| Crystal | Symmetry | experiment | Method | Calculated bandgap [eV] |
|---|---|---|---|---|
| orthorhombic WO₃ (tungstic oxide) | Pnma | WO3 (P21/c): band gap = 2.7 eV | DFT-HSE06 | 2.6 |